{"formula": "low quartz (SiO2)", "case": "(Ge_Si + P_Si) complex, charge 0, spin 1/2, about C1 symmetry, nucleus: O with 1 Si at 1.60 Å and 1 Ge at 1.78 Å, 1.78 Å from the atom with the most spin, the lower in isotropic coupling's size of 2 such", "xc": "r2SCAN on HSE06 geometries", "remark": "this charge is never the stable one; in a test radical the isotropic part was over 25% off the all-electron value", "isotropic ¹⁷O hyperfine coupling a [MHz]": -67.4, "axial ¹⁷O hyperfine coupling b (A∥ = a + 2b) [MHz]": -7.66}
{"formula": "aqueous conversion of [Bi(C5H7O2)(H2O)6]²⁺ (square antiprismatic, singlet, ligand bound by 2 carbonyl O) to [Bi(C5H7O2)(H2O)5]²⁺ (pentagonal bipyramidal, singlet, ligand bound by 2 carbonyl O)", "case": "balanced by liquid water; ligand, in any protonation state: acetylacetonate", "xc": "LC-ωPBE-D3(BJ)/SMD//B3LYP-D4 with no outer waters", "remark": "not checked against measurements", "standard Gibbs energy change at 25 °C [kJ/mol]": -7.1}
{"formula": "gaseous OsH", "case": "name: osmium monohydride", "xc": "r2SCAN-D4//ωB97X-D3(BJ)", "remark": "not checked against measurements", "vertical ionization energy [eV]": 8.16, "adiabatic ionization energy [eV]": 8.16, "vertical electron affinity [eV]": 1.00}
{"formula": "diamond-structure Si (Fd-3m) in which B replaces 1.56% of the atoms (N_B = 7.7×10²⁰ cm⁻³)", "case": "neutral dopants in a periodic supercell, undoped r2SCAN lattice parameters, without SOC", "xc": "HSE06 on r2SCAN geometries", "remark": "not checked against measurements", "band velocity relative to the undoped band's (corrected for the array's band folding, at the Fermi surface)": 1, "spectral weight kept by the unfolded band (at the Fermi surface) [%]": 99, "share of the band on B (at the Fermi surface) [%]": 2.1, "share of the band on the replaced atom before doping (at the Fermi surface) [%]": 1.6}
{"formula": "reaction MoOCl4(g) + 4 SiHCl3(g) + 3 H2(g) → MoSi2(s) + SiCl4(g) + SiCl3OH(g) + 9 HCl(g)", "xc": "r2SCAN+rVV10//rev-vdW-DF2", "remark": "this method missed its lab check, putting depositions too far uphill", "electronic reaction energy [eV]": 2.18, "reaction free energy with each gas at 1 bar (200 °C) [eV]": 0.35, "reaction free energy with each gas at 1 bar (300 °C) [eV]": -0.04, "reaction free energy with each gas at 1 bar (400 °C) [eV]": -0.43}
{"formula": "ZnEt2 adsorbed on Si0.5Ge0.5(100), with OH on each dimer's Si and H on its Ge, on alternate sides of the row", "case": "adsorbed without dissociation, 0.82/nm²", "xc": "rev-vdW-DF2//r2SCAN+rVV10", "remark": "not checked against measurements; one random arrangement of the alloy; at best metastable, as a reacted form is lower in r2SCAN+rVV10", "adsorption energy (negative if bound) [eV]": -0.66}
{"formula": "[1-100]-tilt (11-24) symmetric grain boundary in hexagonal close-packed rhenium", "xc": "r2SCAN meta-GGA", "remark": "not checked against measurements", "work of separation [J/m²]": 5.62}
{"formula": "the reaction AlHI2* → AlHI* + I* on Al/Co-terminated CoAl(110)", "xc": "r2SCAN+rVV10//rev-vdW-DF2", "remark": "the same calculation in rev-vdW-DF2 missed its lab check; an adsorbate has partly split; the barrier may be too low, as DFT didn't follow the whole path; the slab's lower magnetic state isn't used", "activation barrier from the adsorbed reactant [eV]": 0.27}
{"formula": "the coherent interface of W(001) with TiN(001)", "case": "matched at 1:1 surface cells, rotated by 0°, TiN strained by 5.9% and 5.9%", "xc": "RPBE", "remark": "not checked against measurements; an idealized interface; the partner is strained, as a thick film wouldn't be; a lower structure may exist", "work of cleaving inside the W, leaving its interfacial layer attached [J/m²]": 7.36}
{"formula": "gaseous Ge(NH2)", "case": "name: amidogermanium", "xc": "binary-encounter-Bethe (BEB) theory on Hartree-Fock orbitals with an ωB97M-V threshold", "remark": "not checked against measurements", "electron-impact ionization rate coefficient (Maxwellian electrons, kT = 2 eV) [m³/s]": 1e-15, "electron-impact ionization rate coefficient (Maxwellian electrons, kT = 3 eV) [m³/s]": 4.6e-15, "electron-impact ionization rate coefficient (Maxwellian electrons, kT = 5 eV) [m³/s]": 1.8e-14, "electron-impact ionization rate coefficient (Maxwellian electrons, kT = 10 eV) [m³/s]": 6.6e-14}
{"formula": "(110) rs-MgO/rs-BeO SL", "case": "stress-free P21 phase, 4 cation planes alternating with 2, pseudocubic frame with a ≤ b", "xc": "DFT (PBEsol)", "remark": "the same calculation in r2SCAN+rVV10 missed its lab check", "soft-mode frequency along a [cm-1]": 181, "soft-mode frequency along b [cm-1]": 309, "soft-mode frequency along c [cm-1]": 236, "soft-mode share of the ionic permittivity along a": 0.30, "soft-mode share of the ionic permittivity along b": 0.10, "soft-mode share of the ionic permittivity along c": 0.12}
{"formula": "V_O with 2 added H near the a-Al2O3/a-In3GaZn2O8 interface", "case": "0.4 Å deep in a-In3GaZn2O8, measured from interface 1", "xc": "r2SCAN meta-GGA", "remark": "one site in one model; shallow levels aren't counted; the passivant doesn't stay bonded at the defect", "stable charge across the gap of amorphous In3GaZn2O8 [e]": 4}
{"formula": "the aqueous cleavage of the Ge-O bond of Ge(OH)2F-OGe(OH)3 (a cluster model of GeO2) by HF2⁻", "case": "3 further explicit waters, etchant at 1 mol/L, associative path", "xc": "ωB97M-V/SMD//B3LYP-D4", "remark": "this method missed its lab check", "electronic energy of the third intermediate relative to the separated reactants (adduct) [kJ/mol]": -106.8, "electronic energy of the fourth transition state relative to the separated reactants (Ge-O breaks) [kJ/mol]": -94.2, "electronic energy of the product complex relative to the separated reactants [kJ/mol]": -118.3}
{"formula": "clean Cu(100)", "case": "ordered monolayer of the thiol C12H26S (R-SH → RS* + ½ H2, R = dodecyl), 4.51 molecules per square nanometre, with 2 in the computational cell", "xc": "optB88-vdW on rev-vdW-DF2 geometries", "remark": "not checked against measurements; without the metal adatoms that real thiolates bind", "reaction energy per molecule (from the uncoated surface and the gas, negative if favourable) [eV]": -2.70}
{"formula": "monoclinic ZrO2", "sg": "P21/c", "case": "B on Zr's site, charge -1, B relaxed off the site, like an interstitial beside a vacancy", "xc": "DFT (PBEsol)", "on-site force constant of B (softest direction) [eV/Å²]": 14.8, "on-site force constant of B (intermediate direction) [eV/Å²]": 38.6, "on-site force constant of B (stiffest direction) [eV/Å²]": 51.5}
{"formula": "hydroxylated α-Al2O3(0001), with 15.3 bridging OH per nm²", "case": "reaction O-H* + O-AlMeCl* → (O)2AlCl* + CH4 (later ligand exchange; following O-H* + AlMe2Cl → O-AlMeCl* + CH4; the grafted Al is bonded to one O and two OH of the surface), 1.37 nm² cell", "xc": "transition-state theory on HSE06-D3(BJ)//r2SCAN+rVV10", "remark": "r2SCAN+rVV10 missed its lab check on barriers", "log10 of the rate constant of crossing the barrier in s⁻¹ (100 °C)": 6.0, "log10 of the rate constant of crossing the barrier in s⁻¹ (200 °C)": 7.4, "log10 of the rate constant of crossing the barrier in s⁻¹ (300 °C)": 8.3, "log10 of the rate constant of crossing the barrier in s⁻¹ (400 °C)": 9.0}